[r2SCAN+rVV10] triclinic Cu₂ZnSnTeSe₃ in P1, triclinic, (011) face: surface formation energy = 0.53 J/m2
[r2SCAN+rVV10] LiAgGa2Te4 in I-4: theoretical density = 5.34 g/cm3, energy relative to the most stable decomposition products = 0 meV per atom, atomisation energy per atom = 3.12 eV/atom
[DFT-r2SCAN] tetragonal BaTa₂O₆ in P4/m, tetragonal: theoretical density = 7.88 g/cm3, energy relative to the most stable decomposition products = 12 meV per atom, atomisation energy per atom = 7.16 eV/atom; vs measured: BaTa2O6 (hexagonal, P6/mmm): density 7.65 g/cm³ (experimental density)
[DFT-r2SCAN] Sc3SiC in Pm-3m: heat of formation = -0.78 eV/atom
[DFT-r2SCAN] LaTi2N2 in Immm: shear modulus of elasticity = 92 GPa, modulus of elasticity in tension = 226 GPa
[r2SCAN+rVV10] NaSbBr4 in P2/c, (111) surface: surface formation energy = 0.22 J/m2
[DFT-r2SCAN] monoclinic YTi₄N₆ in C2/m, monoclinic: theoretical density = 4.94 g/cm3, energy relative to the most stable decomposition products = 192 meV per atom, atomisation energy per atom = 6.33 eV/atom, total DOS at the Fermi energy = 0.23 per eV per atom
[DFT-r2SCAN] monoclinic V₃W₆Mo₂ in C2/m, monoclinic: theoretical density = 14.45 g/cm3, energy relative to the most stable decomposition products = 14 meV per atom, atomisation energy per atom = 6.73 eV/atom, total DOS at the Fermi energy = 0.42 per eV per atom
[r2SCAN+rVV10] α-Sn in Fd-3m: shear modulus of elasticity = 25 GPa, modulus of elasticity in tension = 64 GPa; vs measured: Sn (I41/amd): shear modulus 21 GPa, Young's modulus 45 GPa (approximate)
[DFT-r2SCAN] tetragonal MgCu₂Zn₉ in I4₁/amd, tetragonal: mean atomic volume = 14.7 Å³ per atom
[r2SCAN+rVV10] Td-WTe₂: mean atomic volume = 26.3 Å³ per atom
[the study of doping limits (r2SCAN, against HSE06's band edges)] chalcopyrite CuAlSe2 in I-42d: Fermi-level limit for hole doping, measured upward from the top of the valence band = -0.29 eV, depth of the n-type pinning level below the bottom of the conduction band = 1.14 eV, doping limit (lesser of n-type and p-type) = -0.29 eV
[r2SCAN+U] Sr2Fe2OSe2F2 in I4/mmm: largest local moment = 3.34 Bohr magnetons, net magnetization = 0.00 T, energy advantage of parallel spin alignment over the best alternative arrangement = -51 meV per magnetic atom
[RPBE] monoclinic Cd₂InBi₅ in Cm, monoclinic, (001) face (remark: relaxed again to a volume 9% larger than its try's): *COOH adsorption energy ΔE from RPBE = 0.20 eV, E_ads(CO) − E_ads(COOH) (RPBE) = -0.21 eV
[RPBE] YZn11 in I41/amd, (210) surface: adsorption energy of intact CO₂ (RPBE) = -0.28 eV
[r2SCAN+rVV10] tetragonal NdCuSb₂ in P4/nmm, tetragonal, no spin: heat of formation = -0.79 eV/atom